| compound | symmetry | functional | calculated band gap [eV] |
|---|---|---|---|
| La3Hg3Sb4 | I-43d | r²SCAN | 0.0 |
| C<sub>3</sub>H<sub>12</sub>GaN | No. 160 | HSE06+D3 | 6.9 |
| Sn<sub>2</sub>Cd<sub>3</sub>S<sub>3</sub>Se<sub>2</sub> | No. 160 | HSE | 1.0 |
| BaSrCa2P2O | I4mm | DD-RSH-CAM | 1.6 |